First-principles data

When an O vacancy with added H near the interface of amorphous HfO2 on amorphous SiO2 (0.8 Å into the amorphous SiO2 from interface 1) is calculated with r²SCAN (remark: one site in one model; shallow levels aren't counted; the passivant doesn't stay bonded at the defect; includes a wider rearrangement of the stack), the stable charge with the Fermi level at the VBM of amorphous HfO2 is 3 e and the stable charge with the Fermi level at the CBM of amorphous HfO2 is -1 e.
When an O vacancy with added F near the interface of amorphous HfO2 on amorphous Al2O3 (1.9 Å into the amorphous HfO2 from interface 1) is calculated with r²SCAN (remark: one site in one model; shallow levels aren't counted; a nearby site is lower; a lower state of another sort isn't counted), the stable charge with the Fermi level at the VBM of amorphous HfO2 is 1 e and the stable charge with the Fermi level at the CBM of amorphous HfO2 is -1 e.